DFT (LDA) predicts that Ca2Cu2Sn (No. 65) (at the lattice parameters of Y2Cu2Sn) has a density of states N(E) averaged over approximately EF ± 0.2 eV of 0.505 states/eV per atom.

DFT-HSE06 gives Y3Zn (No. 123) a density of states N(E) averaged over approximately EF ± 0.2 eV of 0.829 states/eV per atom and a Fermi velocity averaged over the Fermi surface of 2.545 10⁵ m/s.

DFT-PBEsol predicts that AlTi5 (P-6m2) (at 10 GPa) has a density of states N(E) averaged over approximately EF ± 0.2 eV of 0.916 states/eV per atom.

DFT-r2SCAN gives Sc3Pd2Cu (P4/mmm) (remark: doubtful: the average over energy may be far from the value at the Fermi level itself, and can even change the other way) a density of states N(E) averaged over approximately EF ± 0.2 eV of 0.684 states/eV per atom.

HISS gives W2RuCu (No. 65) (at the lattice parameters of W2RuPt) a density of states N(E) averaged over approximately EF ± 0.2 eV of 0.381 states/eV per atom.

r2SCAN+rVV10 gives Sn3Se4TeS (No. 8) (at the lattice parameters of Pt3Se4TeS) a density of states N(E) averaged over approximately EF ± 0.2 eV of 0.163 states/eV per atom.

rSCAN predicts that Re2Al (No. 139) has a density of states N(E) averaged over approximately EF ± 0.2 eV of 0.448 states/eV per atom, a direction-averaged Drude plasma frequency of 4.862 eV, a free-carrier plasma energy in the ab plane of 5.107 eV, a ħω_p,c of 4.333 eV, a direction-averaged ρλ of 12.02 10⁻¹⁶ Ω m² and a (ρλ)_ab of 11.25 10⁻¹⁶ Ω m².

DFT-HSE06 gives Hf4AuGa (No. 97) a density of states N(E) averaged over approximately EF ± 0.2 eV of 0.930 states/eV per atom.

rVV10 predicts that ScGe2InSe5 (No. 156) has a density of states N(E) averaged over approximately EF ± 0.2 eV of 0.354 states/eV per atom, a G_VRH of 15.47 GPa, an E_VRH of 40.57 GPa, an elastic constant C11 of 77.47 GPa, an elastic constant C12 of 32.18 GPa and an elastic constant C13 of 20.49 GPa.

DFT-HSE06 gives Mg2AgZn3 (R-3m) a density of states N(E) averaged over approximately EF ± 0.2 eV of 0.221 states/eV per atom.

DFT-PBEsol gives CsCl-type RhAl (under biaxial strain of -2% in the (110) plane) a density of states N(E) averaged over approximately EF ± 0.2 eV of 0.296 states/eV per atom, a Fermi velocity averaged over the Fermi surface of 5.332 10⁵ m/s, a strain energy of 14.08 meV atom⁻¹ and an avg. in-plane stress (+ = tension) of -9.016 GPa.

DFT-PBEsol gives AuGeAs2 (No. 12) (under biaxial strain of +1% in the (100) plane) a density of states N(E) averaged over approximately EF ± 0.2 eV of 0.322 states/eV per atom, a Fermi velocity averaged over the Fermi surface of 9.007 10⁵ m/s, a strain energy of 2.093 meV atom⁻¹ and an avg. in-plane stress (+ = tension) of 1.735 GPa.

rMS-RPBEl gives TiRhAl6 (No. 123) a density of states N(E) averaged over approximately EF ± 0.2 eV of 0.281 states/eV per atom.

BEEF-vdW gives SrAuSb (No. 187) (ε_[11-20] = +0.8%, uniaxial) a density of states N(E) averaged over approximately EF ± 0.2 eV of 0.082 states/eV per atom, a strain energy of 0.466 meV atom⁻¹ and a uniaxial stress σ (positive in tension) of 0.640 GPa.

r2SCAN+D3(BJ) gives CuAuSn (F-43m) (on the lattice of CuInSn) a density of states N(E) averaged over approximately EF ± 0.2 eV of 0.369 states/eV per atom and a Fermi velocity averaged over the Fermi surface of 11.53 10⁵ m/s.

HSEsol predicts that NiAl (No. 198) has a density of states N(E) averaged over approximately EF ± 0.2 eV of 0.235 states/eV per atom.